[r2SCAN+SOC] Ta5C2N3 (Cm), neutral Ta vacancy (site 1 of 5), 30-atom cell, from the pure elements (remark: doubtful: it includes the strain energy of another functional's geometry): defect formation energy = 3.85 eV
[r2SCAN] Mo2Ta3 (No. 166), neutral vacant Mo site, 35-atom cell: N(E) within ~0.4 eV of EF = 0.735 states/eV per atom
[r2SCAN+rVV10] Al3B2As5 (No. 8), neutral vacant As site (next to 1 B), 30-atom cell, from the pure elements (remark: doubtful: it includes the strain energy of another functional's geometry): defect formation energy = 3.60 eV
[r2SCAN] Fe3YBa2O8 (No. 123), F atom occupying an O lattice site (site 3 of 3), 12.5% F (remark: not the ground state): unit-cell parameter a = 3.921 Å, lattice parameter c = 12.26 Å, ⟨dNN⟩ (dopant site, 2-fold coordination) = 2.071 Å, ΔV/V (per-atom volumes) = 3.326 %
[PBEsol] GaAgMg2Se4(1 0 0) (No. 121), 14.9 Å film: surface energy γ = 0.72 J/m²
[PBEsol+DMFT] MnKF3(1 0 0) (No. 11), 8.8 Å film (remark: not the ground state): largest screened d-shell local moment in the paramagnetic phase = 4.914 μB, largest instantaneous d-electron local moment = 4.922 μB
[LDA] SrCu, (11-20) film, about 8 Å thick, with Au for the outermost Cu: N(E) within ~0.2 eV of EF = 0.547 states/eV per atom
[PBEsol] CuBaSbSe3(0 1 0) (No. 11), 6.2 Å film: surface energy γ = 0.50 J/m²
[optPBE-vdW] NiCo2Fe5 (No. 139), neutral antisite Ni on the Co sublattice, 32-atom cell: N(E) within ~0.4 eV of EF = 0.960 states/eV per atom, spin polarisation near the Fermi level = -60.57 %, total magnetic moment per cell = 68 μB, maximum spin magnetic moment on a single atom = 2.674 μB
[HSE06] Ni12Zr2Si7 (No. 147), Cu atom occupying a Si lattice site (6-fold site), 1 in 14: substitution energy = 1.65 eV
[N12] CaGe2O5 (Pbam), Au substituting for Ca, 1 in 4: calculated energy gap between occupied and unoccupied states = 0.555 eV
[PBEsol] TaZr2SiC4 (No. 156): bulk modulus B = 170 GPa
[r2SCAN0] Cd5PbS3Se3 (No. 8), neutral vacant Cd site (site 3 of 5), 36-atom cell (remark: doubtful): calculated maximum bandgap in the neighbourhood of the Fermi energy = 1.435 eV, calculated energy gap between occupied and unoccupied states = 1.435 eV
[r2SCAN] PdPt7Ge3Si5 (No. 6), neutral antisite Pd on the Ge sublattice (next to 2 Ge, 2 Pd and 4 Pt), 32-atom cell: average outward movement of the atoms coordinating the defect site = 0.043 Å, displacement d_max of the most displaced host atom = 0.227 Å
[PBEsol] MoCuO4-III (No. 2), Ge atom occupying an O lattice site (next to 2 Cu and 1 Mo), 1 in 16 (remark: not the ground state): N(E) within ~0.4 eV of EF = 0.206 states/eV per atom, total magnetic moment per cell = 0.000 μB, maximum spin magnetic moment on a single atom = 0.000 μB
[r2SCAN+rVV10] TaMo2ReSe8 (Pmm2), neutral Se vacancy (next to 1 Mo and 2 Ta), 24-atom cell, from the pure elements: defect formation energy = 2.97 eV
[HSE06+D3] Sc2Se3 (No. 164), ultrathin sheet, 1 layer: mean nearest-neighbour distance = 2.648 Å, separation of the outermost nuclei along the surface normal = 6.230 Å, unit-cell parameter a = 3.860 Å
[r2SCAN+SOC] In3Sc2La(1 1 0) (No. 123), 10.2 Å film: electron work function = 3.45 eV
[rMS-RPBEl] Ca2Pd2Al4SiGe (Amm2): N(E) within ~0.4 eV of EF = 0.264 states/eV per atom
[HSE06] Au5CuSn6 (P-31m), (10-10) surface, 19.3 Å film (remark: doubtful: it includes the strain energy of another functional's geometry): surface energy γ = 0.69 J/m²
[PBEsol] Ta2NiSe6, ultrathin sheet: N(E) within ~0.4 eV of EF = 0.251 states/eV per atom
[LDA] ordered CaMg1.5Zn0.5(10-10) (No. 194), 15.9 Å film (remark: doubtful: it includes the strain energy of another functional's geometry): surface energy γ = 0.77 J/m²
[PBEsol+D3(BJ)] BiTe2Br4 (P-1), Sb substituting for Te (site 2 of 2), 1 in 8 (remark: doubtful: it includes the strain energy of another functional's geometry): substitution energy = 0.46 eV
[PBEsol] In5Te2Se2S (R3m): N(E) within ~0.2 eV of EF = 0.422 states/eV per atom, G_Hill = 17.04 GPa, isotropic Young's modulus in the Voigt–Reuss–Hill (VRH) scheme = 45.81 GPa, single-crystal elastic constant C11 = 77.54 GPa, single-crystal elastic constant C12 = 39.22 GPa, single-crystal elastic constant C13 = 38.23 GPa
[MACE-MPA-0 (machine-learned potential)] CrW5B8 (C2): bulk modulus B = 344 GPa
[PET-OMat-S (machine-learned potential)] Pd3Te2 (Ibam), (010) surface, 16.4 Å film: surface energy γ = 0.27 J/m²
[mBEEF] WZr2Hf2C5 (No. 160), Mo atom occupying a Hf lattice site (site 2 of 2), 1 in 6 (remark: doubtful: the cells may differ in a second way, such as a distortion that only some of them made, so their differences needn't come from the stated change): N(E) within ~0.4 eV of EF = 0.244 states/eV per atom
[PBEsol] PtIr3Ge4 (No. 6): N(E) within ~0.4 eV of EF = 0.379 states/eV per atom
[optB86b-vdW] Mo3Ta3S5NSe6, ultrathin sheet, far pair (remark: doubtful): electron work function = 5.96 eV
[PBEsol] Co5Fe2Si(1 0 0) (No. 55), 4.8 Å film: electron work function = 4.42 eV
[EAM (force field)] AlCu6(11-20) (No. 166), 3.9 Å film: surface energy γ = 1.43 J/m²
[HISS] AlZnIr2, thin film exposing the (110) face, about 13 Å thick, with Cu for the outermost Ir: electron work function = 4.75 eV